DFT results

[HSE06] hexagonal La₂O₃, lanthanum-site hafnium neighboring oxygen-site nitrogen, S = 1/2 center of charge +1 and roughly C1 symmetry, on the O site coordinated by 6 La at 2.73 Å on average (remark: this charge is never the stable one): integrated spin density summed over all Hf sites = -0.01 electrons, integrated spin density summed over all La sites = 0.05 electrons, integrated spin density summed over all N sites = 0.85 electrons, integrated spin density summed over all O sites = 0.11 electrons